- the reaction Ti(CH3)2(Cp)* → Ti(CH3)(Cp)* + CH3* on Si/Ti-terminated Ti5Si3(0001): harmonic transition-state theory on RPBE//rev-vdW-DF2 (remark: the program warned about an electronic state; the barrier may be far too high, as the path may not begin at the reactant's lowest pose) log10 k_f(200 °C) in s⁻¹ 7.0, log10 k_f(300 °C) in s⁻¹ 7.9, log10 k_f(400 °C) in s⁻¹ 8.6, log10 of the reverse rate constant in s⁻¹ at 300 °C, per site at unit coverages 2.2
- one rhodium atom on an unsupported 1T-ZrS2 monolayer with two sulfur vacancies, one on each side, at the closest possible distance: r2SCAN+rVV10 (remark: this method missed its lab check; the empty opening is metastable) relative energy of the deepest site (zero: Rh atom in its bulk) -0.38 eV
- substitutional Ag on Si sites at the (112)[1-10] symmetric tilt grain boundary of C11b-MoSi2, one solute atom per 0.82 nm²: RPBE (remark: not checked against measurements) ΔW_sep per solute atom (Rice-Wang), solute at the most stable site of either fracture surface, negative for embrittlement -1.38 eV
- Ru (space group P63/mmc), randomly placed Br atoms on Ru sites, 3.1 per 100 lattice sites: PBEsol rms displacement u_rms of atoms from their lattice sites 0.06 Å, largest principal strain against the equal-volume perfect lattice in any cell, good to 2 points 0.1 %
- diamond cubic Si, Co at an interstitial site neighboring a substitutional Ga dopant, charge 0, spin 1, about C3v symmetry, nucleus: Co with 1 Ga at 2.43 Å and 9 Si at 2.45 to 2.76 Å, part of the defect and with the most spin: HSE06 spin-up minus spin-down electron count in the atom's Voronoi cell 1.807 electrons, atomic s spin population ρ_s (PAW sphere) 0.008 electrons, p-projected spin magnetization within the atom's PAW sphere 0.008 electrons, d contribution to the site's PAW-sphere spin magnetisation 1.799 electrons
- (101) surface of α-cristobalite SiO2 with 4.9 Q³ silanols/nm², band of the bend of OH bonded to Si (mixed with the Si-O stretch of OH bonded to Si; motion of the slab's own bonds; the lower in wavenumber of 2 such; one mode per cell) at the reacting site before the step O-SiMe3* + Sn(NMe2)4 → O-Sn(NMe2)3* + SiMe3(NMe2) (earlier: SiMe3(NMe2) binds at O-H and loses NMe2 as HNMe2), 1.6 nm² cell: PBEsol (remark: not checked against measurements) integrated IR absorption intensity per cell, polarised along the surface normal 5.1 km/mol
- N diffusion along the Σ9 (114)[1-10] STGB in bcc Mo: r²SCAN (remark: this method missed its lab check) E_a along [1-10], with any defect formation energy included 1.31 eV, E_a along [22-1], with any defect formation energy included 2.92 eV, activation energy in the easiest direction minus the bulk value 0.52 eV, ΔQ + E_seg for the direction of lowest activation energy, with ΔQ = Q_gb − Q_bulk -1.73 eV
- Sb_2 cluster on a 1T-SnS2 monolayer, lowest form found, unreacted with the surface: HSE06+D3(BJ)//r2SCAN+rVV10 (remark: the same calculation in r2SCAN+rVV10 missed its lab check) average adatom–adatom binding energy per atom of the cluster, isolated-adatom reference (positive = attractive) 0.81 eV, energy cost of splitting off one atom as an isolated adatom 1.61 eV, per-atom atomisation energy of the adsorbed cluster into gas-phase atoms, leaving the clean slab 1.65 eV
- pristine (-111) facet of m-ZrO2, C atom (bonded to 3 H and N; C-N 1.46 Å) of intact adsorbed Zr(NMe2)4, coverage 0.75 per nm²: PBEsol ΔSCF on r2SCAN+rVV10 geometries (remark: its lab check passed, but had no case like this; at best metastable, as a reacted form is lower) E_B(C 1s) (adsorbate-free surface E_vac = 0, calibrated to one experimental line) 290.62 eV
- a single Ti adatom on bare α-Al2O3(0001): transition-state theory on HSE06//r2SCAN+rVV10 with r2SCAN+rVV10's prefactor (remark: the same calculation in r2SCAN+rVV10 missed its lab check on barriers) per-path rate constant for hopping in the lowest-barrier direction at 25 °C 0.00013 s⁻¹, per-path rate constant for hopping in the lowest-barrier direction at 100 °C 0.30 s⁻¹, per-path rate constant for hopping in the lowest-barrier direction at 250 °C 2000 s⁻¹, per-path rate constant for hopping in the lowest-barrier direction at 400 °C 270000 s⁻¹
- 3R-MoS2 (space group R3m, No. 160), Ce dopant on a Mo site: DD-RSH-CAM (remark: a further charge may be stable; not checked against measurements) lower end of the stable charge-state range -2 e
- bixbyite In2O3 (space group Ia-3), Zn on In's site next to Zr on In's site, charge 0, on the In site with 6 O at 2.18 Å and the In site with 6 O at 2.13 to 2.23 Å, atom: O with 2 In at 2.13 to 2.19 Å, 1 Zr at 2.14 Å and 1 Zn at 2.24 Å, 2.1 Å from the defect: r²SCAN O Bader charge q (ground state) -1.32 e, defect-induced change in the Bader charge on oxygen -0.03 e
- amorphous oxide with a metal composition of In:Ga:Zn = 3:1:1, O atom (bonded to 3 In and 1 Ga; 2.74 Å from the defect) at interstitial H (charge -1; as a hydroxyl; nearest metals In at 2.4 Å, In at 2.7 Å, In at 2.7 Å, In at 3.0 Å and Ga at 3.2 Å): LAK on r2SCAN geometries (remark: such values missed their lab check; a learned potential made the glass; the structure isn't a minimum in HSE06; it may ionize in a larger cell; metals trap two of the electrons, and in HSE06 such forms are almost never as stable as charge +1) ¹⁷O C_Q -2.06 MHz
- a-In-Ga-O (cation ratio In:Ga = 1:5), Ga atom (neighbours O at 1.81, 1.83, 1.88 and 2.07 Å; nearest metal Ga at 2.84 Å; 2.88 Å from the defect) at an O vacancy (charge +2; the missing O was bonded to 1 In and 2 Ga; nearest metals In at 2.3 Å, Ga at 2.5 Å, Ga at 2.9 Å, Ga at 3.1 Å and Ga at 3.3 Å): r²SCAN (remark: such values missed their lab check; a learned potential made the glass; includes a lasting rearrangement of the glass) quadrupole interaction constant C_Q of the ⁷¹Ga nucleus 35.1 MHz, quadrupole asymmetry parameter η 0.65
- reaction TiCpCl3(g) + 5 Al(C2H5)3(g) → Al3Ti(s) + AlCp(g) + AlCl3(g) + 15 C2H4(g) + 15/2 H2(g): CCSD(T) with measured sublimation enthalpies and rev-vdW-DF2's formation energy of the solid reaction enthalpy ΔH at T = 298 K 11.97 eV
- antipolar o-HfO2 (Pbca) with 6.25% Sc cation substitution compensated by 1.56% vacancies on the O sublattice, clamped to the polar phase's (001) plane at +3% biaxial strain, in its own lowest orientation, one quasi-random Hf30Sc2O63 cell: r2SCAN+rVV10 effective coordination number around Sc 6.2, average first-shell bond length of Sc 2.166 Å, effective coordination number around Hf 6.7, average first-shell bond length of Hf 2.149 Å, effective coordination number around O 3.4, average first-shell bond length of O 2.148 Å
- gas-phase silylation Ti(CH3)2Cp2 + SiH4 → Ti(SiH3)(CH3)Cp2 + CH4: r2SCAN-D4//ωB97X-D3(BJ) (remark: not checked against measurements) enthalpy of the singlet transition state relative to the separated reactants at 298 K 101.2 kJ/mol
- a-In-Zn-O (cation ratio In:Zn = 5:1), In atom (bonded to 6 O at 2.11 to 2.44 Å), defect-free, quenched sample 7: r2SCAN with semicore states (remark: such values missed their lab check, which had only other elements; a learned potential made the glass) C_Q (e²qQ/h) of ¹¹⁵In -199 MHz
- β-Si3N4(0001) with NH2 and NH coverages of 6.0 and 6.0 nm⁻², etch step (*N)2(*NH)SiH + HF(g) → (*N)2SiHF···*NH2 (HF adding across the Si-N back bond (to *NH)), 1.50 nm² cell: HSE06-D3(BJ)//r2SCAN+rVV10 with a ωB97M-V cluster correction (remark: r2SCAN+rVV10 missed its lab check on barriers; a higher saddle may lie on the way) E_a (from the adsorbed state) 1.22 eV
- luzonite Ga0.75Al0.25As (space group P-43m, No. 215), Re dopant on an Al site, an ordered alloy: HSE06 no-phonon line energy for electron trapping by the defect in charge state +1 1.30 eV, Franck-Condon shift d_FC for capture of an electron by a center of charge +1 0.07 eV, PL peak position for radiative electron capture by the +1 charge state 1.22 eV, emission bandwidth at 300 K for electron capture by a center of charge +1 0.14 eV
- CH3CCCHCCHCH adsorbed on the Co/Si-terminated CoSi2(110) surface: RPBE//rev-vdW-DF2 (remark: the same calculation in rev-vdW-DF2 missed its lab check) formation energy with CH4(g) and H2(g) as reference states 9.16 eV
- gaseous TiMeF2, name: difluoro(methyl)titanium: binary-encounter-Bethe (BEB) theory on G0W0 levels//ωB97X-D3(BJ) (remark: not checked against measurements) total electron-impact ionization cross section Q_ion(10 eV) 0.0509 Å², total electron-impact ionization cross section Q_ion(12 eV) 0.281 Å², total electron-impact ionization cross section Q_ion(15 eV) 0.785 Å², total electron-impact ionization cross section Q_ion(20 eV) 2.66 Å², total electron-impact ionization cross section Q_ion(30 eV) 5.45 Å², total electron-impact ionization cross section Q_ion(50 eV) 8.00 Å²
- amorphous oxide with a metal composition of In:Ga:Zn = 2:1:3, O atom (bonded to 1 In and 3 Zn; to 1 In and 2 Zn without the defect; 2.76 Å from the defect) at interstitial H (charge -1; as H on metal; nearest metals Zn at 1.6 Å, In at 1.9 Å, In at 3.1 Å, In at 3.3 Å and Zn at 3.5 Å): r²SCAN (remark: not checked against measurements; a learned potential made the glass; usually not the lowest form at this charge; without the cell's charged background, about 0.2 eV higher per unit of positive charge; with the core hole its sign may differ) initial-state O 1s core-level binding energy shift relative to the O average in the defect-free film 0.11 eV, initial-state chemical shift of the O 1s XPS binding energy from the same atom's defect-free value 0.20 eV
- the aqueous cleavage of the Si-O bond of Si(NH2)3-OSiH3 (a cluster model of silicon oxynitride) by HF2⁻ with NH4⁺, 3 further explicit waters, etchant at 1 mol/L, its parts already together, associative path: ωB97M-V/SMD//B3LYP-D4 (remark: this method missed its lab check) electronic energy of the third intermediate (an adduct) with respect to the isolated reactants -125.1 kJ/mol, electronic energy of the fourth transition state relative to the separated reactants (Si-O breaks and H transfer) -57.0 kJ/mol, ΔE_elec of the product complex vs. separated reactants -107.2 kJ/mol
- Sn-substituted anatase TiO2 (I41/amd) ([Sn] = 4.6×10²⁰ cm⁻³, 1.56% of Ti sites), periodic array of neutral dopants, at the undoped r2SCAN lattice, no spin-orbit coupling: r²SCAN (remark: not checked against measurements) v_doped/v_undoped (conduction band velocity, supercell folding corrected, at the filling level for one electron per dopant) 0.99, spectral weight of the unfolded conduction band at the level corresponding to one electron per dopant 97 %, Sn contribution to the conduction band at the energy reached by filling it with one electron per dopant 0.0 %, host CB weight on the substitution site before doping (at E_F for one electron per dopant) 1.5 %
- RuTi (space group Pm-3m, No. 221), Ni dopant on a Ti site, rich limits set by the pure elements or spontaneous vacancies, ignoring other compounds: r²SCAN (remark: not checked against measurements) solution energy of Ni under Ru-rich conditions, relative to bulk Ni 0.56 eV, solution energy of Ni under Ti-rich conditions, relative to bulk Ni 2.26 eV
- amorphous oxide with a metal composition of In:Ga:Zn = 2:1:2, O atom (bonded to 2 In, 1 Ga and 1 Zn; 3.69 Å from the defect) at interstitial H (charge -1; as a hydroxyl; nearest metals Zn at 2.6 Å, In at 2.6 Å, In at 2.9 Å, In at 2.9 Å and In at 3.0 Å): r²SCAN (remark: such values missed their lab check; a learned potential made the glass; it may ionize in a larger cell; metals trap two of the electrons, and in HSE06 such forms are almost never as stable as charge +1) ¹⁷O C_Q 1.20 MHz, quadrupole asymmetry parameter η 0.41
- fivefold-coordinated site on ScF3(100), reaction Sc(OiPr)* + 2 F* → Sc vacancy + ScF2(OiPr)(g) at a top Sc atom (originally bonded to 5 F), 1.62 nm² cell: HSE06-D3(BJ)//r2SCAN+rVV10 (remark: not checked against measurements; includes a rearrangement of the surface; the vacancy's form may be peculiar to r2SCAN+rVV10) etch product desorption energy 6.01 eV
- aqueous cleavage of the Sb-O bond of Sb(OH)2-OSb(OH)2 (a cluster model of the native oxide of a III-V compound of Sb) by acid hydrolysis with H3O⁺, 3 further explicit waters, etchant at 1 mol/L, associative path: ωB97M-V/C-PCM//B3LYP-D4 (remark: this method missed its lab check; probably too high, as the hydronium must stay beside the bond) Gibbs free energy barrier at 25 °C (largest rise from the reactants or any preceding minimum) 42.0 kJ/mol, base-10 logarithm of the per-bond Eyring rate in s⁻¹ at 25 °C and an etchant concentration of 1 mol L⁻¹ 5.4
- a single Co adatom on Ir(111) under 1.5% of biaxial tension: r2SCAN+rVV10 nearest Ir neighbor distance in the transition-state geometry of the most favorable hop 2.37 Å, height above the topmost atom of the clean surface at the saddle point of the lowest-barrier hop 1.88 Å, q_Bader at the saddle point of the easiest hop 0.49 e, magnitude of the adatom's Hirshfeld magnetic moment (spin only) at the easiest hop's transition state 2.27 μB
- H out-diffusion at the Al-terminated θ-CuAl2(001) surface, 1.4 H atoms/nm², from its most stable site up to 2.15 Å deep to that on the surface, no tunneling: rev-vdW-DF2 + harmonic transition-state theory (remark: not checked against measurements) log10 of the rate coefficient in 1/s at 200 °C 9.5, log10 of the rate coefficient in 1/s at 300 °C 10.2, log10 of the rate coefficient in 1/s at 400 °C 10.7
- nickel interstitial in amorphous Si4O5N2, charge +2, Fermi level at mid-gap, mean over cells' lowest sites: r²SCAN (remark: not checked against measurements; a learned potential made the glass) incorporation energy with respect to bulk Ni 3.66 eV, formation energy with μ_Ni set to the energy of an isolated Ni atom -0.94 eV